{"formula": "Li3Ga", "sg": "Fm-3m", "xc": "BEEF-vdW", "volume [Å³ per atom]": 15.9}
{"formula": "Na2AuGaF6", "sg": "C2/m, #12", "xc": "PET-MAD-S 1.6 (machine-learned potential)", "volume [Å³ per atom]": 14.2}